Calculated properties

Q: What does PBEsol give for 3R-AgAlO2 (remark: doubtful: the k-mesh, or the interpolation on it, may be too coarse)?
A: The CTE ∥ c at 300 K is 3.550 ppm/°C.